Calculated properties

Q: What does r²SCAN give for Hg (mercury) (P6/mmm)?
A: The electronic DOS in a window of about ±0.4 eV centered on the Fermi energy is 0.147 states/eV per atom.